First-principles data

gaseous CuI2, name: copper diiodide | binary-encounter-Bethe (BEB) theory on G0W0 levels//ωB97X-D3(BJ) (remark: not checked against measurements) | peak electron-impact total ionization cross section (TICS) 13.6 Å² | electron impact energy at maximum σ_ion 64 eV